First-principles data

Within r2SCAN meta-GGA, monoclinic In2AlGa3P4As2 (space group No. 5) is found to have an atomic volume of 22.8 Å3/atom.
orthorhombic Cu3Au5In (space group No. 44) was studied in r2SCAN meta-GGA, where its atomic volume equals 16.1 Å3/atom.
Li2Mg2BiAs (space group P-4m2) was studied in DFT (PBEsol), where its atomic volume equals 22.4 Å3/atom.
Within DFT (PBEsol), cubic Y2CoZn (space group No. 225) is found to have an atomic volume of 19.6 Å3/atom.